Computed values

With PBEsol+D3(BJ), we obtain for a neutral P-on-Ga antisite (site 2 of 5) in InGa5PAs5 [Cm] (36-atom cell) (remark: doubtful) a total magnetic moment per cell of 0.151 Bohr magnetons and a highest spin moment of any atom of 0.022 Bohr magnetons.
With PBEsol, we obtain for a (0 0 1)-oriented alpha-PbO2-type SnO₂ surface [Pbcn, #60] (d_slab = 5.2 Å) a γ_surf of 1.40 J/m2.
Calculations on the manganese iron selenide MnFeSe₂ [P4̄m2, #115] with PBE yield a net magnetic moment μ of 0.87 μB/atom.
With SevenNet-0 (machine-learned potential), we obtain for intermetallic MgGaAl₁₄ [R3̄m, #166] (remark: doubtful: it relaxed to a cell whose proportions differ from the given one's by over 8%) a formation energy per atom of 0.01 eV atom⁻¹.